{"formula": "AlMe2(OiPr) adsorbed on 4H-SiC(0001), with one H on each top Si atom", "case": "coverage 1.02 × 10¹⁴ cm⁻², molecular state", "xc": "ωB97M-V//r2SCAN+rVV10", "remark": "not checked against measurements; counts from the monomer, though the vapour can be largely dimers", "adsorption energy E_ads (negative = exothermic) [eV]": -0.60}
{"formula": "SiMe2(NMe2)2 adsorbed on hydroxylated bixbyite In2O3(111), with 3.4 bridging OH per nm²", "case": "coverage 0.56 per nm², intact", "xc": "r2SCAN+rVV10", "remark": "not checked against measurements", "adsorption energy E_ads (negative = exothermic) [eV]": -1.13}
{"formula": "HCl adsorbed on silicon-terminated PtSi(011) (lattice axes b < a < c) with a precoverage of 7.6 Pt per nm²", "case": "slab cell with a surface area of 1.58 nm²", "xc": "optB88-vdW//rev-vdW-DF2", "remark": "the same calculation in rev-vdW-DF2 missed its lab check on clean surfaces; an adsorbed state may be short-lived; the layer has a lower arrangement that the search missed", "E_ads (negative if bound) [eV]": -0.39}
{"formula": "InMe3 adsorbed on bare Ge(111), with adatoms and rest atoms (2×2)", "case": "coverage 0.60 × 10¹⁴ cm⁻², molecular state", "xc": "ωB97M-V//r2SCAN+rVV10", "remark": "the same calculation in r2SCAN+rVV10 missed its lab check; at best metastable, as a reacted form is lower in r2SCAN+rVV10", "adsorption energy E_ads (negative = exothermic) [eV]": -0.94}
{"formula": "adsorbed Cl atom on the Si-terminated NiSi2(111) surface precovered with 1.7 PF3/nm²", "case": "slab cell with a surface area of 1.15 nm²", "xc": "rev-vdW-DF2", "remark": "this method missed its lab check on clean surfaces; an adsorbed state may be short-lived", "E_ads (negative if bound) [eV]": -3.66, "adsorption energy penalty vs. the clean surface (positive = weaker binding) [eV]": -0.09}
{"formula": "Mo(CO)6 adsorbed on aminated monoclinic HfO2(001), with 3.8 bridging NH2 and 3.8 bridging OH per nm²", "case": "coverage 0.95 × 10¹⁴ cm⁻², molecular state", "xc": "RPBE-D3//r2SCAN+rVV10", "remark": "not checked against measurements; the surface is metastable, as it has a lower form", "adsorption energy E_ads (negative = exothermic) [eV]": -0.54}
{"formula": "Al(C2H5)2(dmap) adsorbed on Al/Cu-terminated θ-CuAl2(101)", "case": "dmap: 1-dimethylamino-2-propoxide", "xc": "rev-vdW-DF2", "remark": "this method missed its lab check", "E_ads (negative if bound) [eV]": -1.60, "formation energy referenced to solid Al and gas-phase CH4, H2O, NH3 and H2 [eV]": 4.19}
{"formula": "HBr adsorbed on bare Nb(110)", "case": "coverage 0.81 per nm², intact", "xc": "vdW-DF2", "remark": "the same calculation in r2SCAN+rVV10 missed its lab check; at best metastable, as a reacted form is lower in r2SCAN+rVV10", "adsorption energy E_ads (negative = exothermic) [eV]": -0.22}
{"formula": "BH3 adsorbed on Mo(321) precovered with 6.3 Br per nm²", "case": "1.11 nm² cell", "xc": "rev-vdW-DF2", "remark": "this method missed its lab check on clean surfaces", "E_ads (negative if bound) [eV]": -2.31, "adsorption energy penalty vs. the clean surface (positive = weaker binding) [eV]": 0.57}
{"formula": "RuCl4* on Al-terminated RuAl(100) precovered by CH3CH(CH2)CH3* at 2.8 nm⁻²", "case": "slab cell with a surface area of 1.07 nm²", "xc": "r2SCAN+rVV10//rev-vdW-DF2", "remark": "the same calculation in rev-vdW-DF2 missed its lab check on clean surfaces; the layer rearranges into a higher form than its reference, and a lower one may exist; may be bound too weakly, as this method favours another spin", "E_ads (negative if bound) [eV]": -5.80, "adsorption energy penalty vs. the clean surface (positive = weaker binding) [eV]": 1.25}
{"formula": "NiCp2 adsorbed on Al-terminated Ni2Al3(10-11)", "xc": "RPBE//rev-vdW-DF2", "remark": "the same calculation in rev-vdW-DF2 missed its lab check", "E_ads (negative if bound) [eV]": -0.85, "formation energy (reference species: Ni(s), CH4(g), H2(g)) [eV]": 13.11}
{"formula": "Si2H6/β-Si3N4(0001) (clean surface)", "case": "coverage 0.67 × 10¹⁴ cm⁻², molecular state", "xc": "rev-vdW-DF2//r2SCAN+rVV10", "remark": "not checked against measurements; the surface is metastable, as it has a lower form; at best metastable, as a reacted form is lower in r2SCAN+rVV10", "adsorption energy E_ads (negative = exothermic) [eV]": -1.07}
{"formula": "ZrCl4 on fluorine-treated MgO(111), bridging F density 13.1 nm⁻²", "case": "coverage 1.09 × 10¹⁴ cm⁻², molecular state", "xc": "r2SCAN+rVV10", "remark": "not checked against measurements", "adsorption energy E_ads (negative = exothermic) [eV]": -0.38}
{"formula": "atomic Cl adsorbed on Si-terminated IrSi(011) (axes b < a < c) precovered with 12.7 F per nm²", "case": "slab cell with a surface area of 1.57 nm²", "xc": "r2SCAN+rVV10//rev-vdW-DF2", "remark": "the same calculation in rev-vdW-DF2 missed its lab check on clean surfaces; the surface itself rearranges; the layer rearranges into a lower form than its reference; an adsorbed state may be short-lived; the search may have missed a lower arrangement of the layer; may include a further rebuilding of the surface; the layer is metastable", "E_ads (negative if bound) [eV]": -2.41, "adsorption energy penalty vs. the clean surface (positive = weaker binding) [eV]": 1.39}
{"formula": "CO adsorbed on Si-terminated Mo3Si(110) precovered with 3.0 CO per nm²", "case": "slab cell with a surface area of 1.35 nm²", "xc": "r2SCAN+rVV10//rev-vdW-DF2", "remark": "the same calculation in rev-vdW-DF2 missed its lab check on clean surfaces", "E_ads (negative if bound) [eV]": -1.70, "adsorption energy penalty vs. the clean surface (positive = weaker binding) [eV]": 0.02}
{"formula": "CH3OH adspecies on the Al termination of NiAl(100)", "xc": "rev-vdW-DF2", "remark": "this method missed its lab check", "E_ads (negative if bound) [eV]": -1.03, "formation energy taking CH4(g), H2O(g) and H2(g) as reference states [eV]": 0.14}